Calculations on a Ga dangling bond (backed by three N) with added SH near the interface of SiO2 on the polar faces of GaN (0.6 Å into the GaN from interface 1, the Ga face, (0001), of GaN against SiO2) with hybrid DFT (HSE06) (remark: one site in one model; a metastable level; a lower structure may be missing; the passivant also bonds to other atoms; a nearby site is lower; a lower state of another sort isn't counted; its depth differs with its charge; this method missed its lab check) yield a transition level above valence band of GaN (+2/+1) of 1.02 eV and a transition level above valence band of GaN (+1/0) of 0.21 eV.

Calculations on a Si dangling bond (backed by three N) with As in place of the Si near the interface of Si3N4 on the polar faces of GaN (1.0 Å into the amorphous Si3N4 from interface 2, the N face, (000-1), of GaN against Si3N4) with DFT (r2SCAN) (remark: one site in one model; one charge is only metastable; the glass itself may hold the carrier; includes a wider rearrangement of the stack; the same calculation in HSE06 missed its lab check) yield a transition level above valence band of GaN (+1/0) of -0.13 eV and a transition level above valence band of GaN (-1/-2) of 2.83 eV.

With hybrid DFT (HSE06), we obtain for V_N near the interface of coherently strained Al0.5Ga0.5N on GaN(0001) (GaN side of interface 2, the N-face (000-1) of GaN facing Al0.5Ga0.5N, 3.6 Å in, 4 Ga neighbours) (remark: one site in one model; a metastable level; this method missed its lab check) a transition level above valence band of GaN (+3/+2) of 0.55 eV, a transition level below conduction band of GaN (+3/+2) of 2.67 eV, a transition level above valence band of Al0.5Ga0.5N (+3/+2) of 0.82 eV, a transition level below conduction band of Al0.5Ga0.5N (+3/+2) of 3.33 eV, a transition level above valence band of GaN (+2/+1) of 0.43 eV and a transition level below conduction band of GaN (+2/+1) of 2.78 eV.

Calculations on (V_N + H) near the interface of GaN(0001) with overlying Al2SiO5 (depth 0.8 Å in the GaN, N-polar (000-1) face against Al2SiO5, interface 2) with HISS (remark: one site in one model; one charge is only metastable; its depth differs with its charge; the same calculation in HSE06 missed its lab check) yield a transition level above valence band of GaN (0/-1) of 4.31 eV.

Calculations on an N vacancy with 2 H atoms added near the interface between Al2O3 and GaN(0001) (depth 6.2 Å in the GaN, N-polar (000-1) face against Al2O3, interface 2) with TASK (remark: one site in one model; a metastable level in HSE06; the passivant doesn't stay bonded at the defect; the same calculation in HSE06 missed its lab check) yield a transition level above valence band of GaN (+3/+2) of 1.31 eV.

With HISS, we obtain for O vacancy close to the GaN(0001)/HfO2 interface (depth 4.7 Å in a-HfO2 from interface 2 with the N face (000-1) of GaN, site with 3 Hf neighbours) (remark: one site in one model; not converged with the cell's size; a lower structure may be missing; the same calculation in HSE06 missed its lab check) a transition level above valence band of GaN (+2/0) of 3.90 eV.

With hybrid DFT (HSE06), we obtain for an N vacancy with added 2 H near the interface of pseudomorphic Al0.25Ga0.75N on GaN(0001) (1.0 Å into the Al0.25Ga0.75N from interface 1, the Ga face, (0001), of GaN against Al0.25Ga0.75N) (remark: one site in one model; a metastable level; this method missed its lab check) a transition level above valence band of GaN (+3/+2) of 2.30 eV and a transition level above valence band of GaN (0/-1) of 3.20 eV.